Calculated properties

a free-standing (-111) film of 5 cation layers cut from monoclinic (P21/c) HfO2, 2×1 cell, bare / r²SCAN+rVV10 (remark: not checked against measurements) / average bond length d$_{avg}$ of surface O coordinated to 2 metal atoms: 1.97 Å / mean Bader charge q$_{B}$ of μ_2-O at the surface: -1.21 e / average bond length d$_{avg}$ of surface O coordinated to 3 metal atoms: 2.13 Å / mean Bader charge q$_{B}$ of μ_3-O at the surface: -1.33 e / average bond length d$_{avg}$ of surface O coordinated to 4 metal atoms: 2.18 Å / mean Bader charge q$_{B}$ of μ_4-O at the surface: -1.35 e
a free-standing (001) film of 6 cation layers cut from polar orthorhombic (Pca21) ZrO2, polar axis c, with 2 H2O taken up on each face and 1 × (H⁺ taken off on the positive face and H⁺ added on the negative face) per 27 Å² cell / r²SCAN+rVV10 (remark: not checked against measurements) / ⟨d$_{M}$–O⟩ for μ_2-O at the positive polar surface: 2.03 Å / average net atomic charge (Bader) of oxygen with 2 cation neighbors at the polarization's positive face: -1.30 e / average M–(μ_2-OH) bond length at the P+ surface: 2.18 Å / average Bader charge q$_{B}$ of OH bridging 2 cations on the positively polarised face: -0.69 e